Computed values

Formula, Symmetry, Case, Theory, "Closest tungsten–oxygen distance, charge state 0 [Å]", off-centre displacement of the W atom at charge 0 [Å], "Closest tungsten–oxygen distance, charge state -1 [Å]", off-centre displacement of the W atom at charge -1 [Å]
cubic La2O3, Ia-3, "W on La's site, on the 24d site with 6 O neighbours at a mean 2.45 Å", r²SCAN, 1.90, 0.81, 1.95, 0.91